DFT results

* 3C-SiC [F-43m], Mn on Si's site, 3C polytype, charge 0, spin 3/2, about Cs symmetry, nucleus: Si with 4 C at 1.85 to 1.89 Å, 3.13 Å from the atom with the most spin: DD-PBE0 on HSE06 geometries net unpaired spin inside the atomic Voronoi polyhedron 0.025 electrons
* monoclinic HfO2 [P2_1/c, No. 14], oxygen-site vacancy neighboring a tungsten-on-hafnium substitution, charge +1, spin 1/2, on the O site with 4 Hf at a mean 2.20 Å, about C1 symmetry, nucleus: Hf with 6 O at 2.04 to 2.20 Å, 3.4 Å from the atom with the most spin: PBEsol on HSE06 geometries net unpaired spin inside the atomic Voronoi polyhedron -0.007 electrons